Calculated properties

HSE06 run on Ag on Sn's site in free-standing monolayer 1T-SnS2 (remark: the defect holds the carrier little better than the perfect sheet does; the same atoms are lower as another defect; such values missed their lab check) finished: transition level above valence band (+2/+1) = -0.26 eV, transition level below conduction band (+2/+1) = 2.79 eV, transition level relative to the vacuum level (+2/+1) = -7.71 eV
r²SCAN+rVV10 with PBEsol's Born charges and ε∞ run on perovskite SrTiO3 with 1 Zn for Ti and 2 Nb for Ti in 4 formula units, lowest arrangement found, stress-free, space group P1, pseudocubic axes a ≤ b ≤ c, single domain at 0 K and fixed strain (remark: this method missed its lab check; seems to include a switch that may be irreversible; the cell is polar, so this may be a frozen ferroelectric's response; omits the quantum motion that keeps real SrTiO3 non-polar) finished: permittivity between fields of ±1 MV/cm (along a) = 148, polarization induced by 1 MV/cm (along a, in the stiffer sense) = 8.41 μC/cm², energy density stored at 1 MV/cm (along a, in the stiffer sense) = 3.27 J/cm³, polarization induced by 1 MV/cm (along a, in the softer sense) = 17.64 μC/cm², energy density stored at 1 MV/cm (along a, in the softer sense) = 3.14 J/cm³
PBEsol on HSE06 geometries run on alpha-quartz SiO2 [P3221], C on O's site next to C on Si's site, charge -1, spin 1/2, about C1 symmetry (remark: this charge is never the stable one) finished: net spin on all the C atoms = 0.79 electrons, net spin on all the O atoms = 0.17 electrons, net spin on all the Si atoms = 0.04 electrons
r²SCAN ΔSCF on HSE06 geometries run on HfO2 on Ge(001), O atom (bonded to 2 Ge at 1.83 to 1.84 Å and 1 Hf at 2.17 Å; 0.4 Å into the Ge from the interface) in a stack (remark: atoms' shifts narrowly missed their lab check; one small model of the interface; includes this model's interface dipole) finished: core-level O 1s binding-energy shift (relative to the mean line inside the amorphous HfO2) = 1.12 eV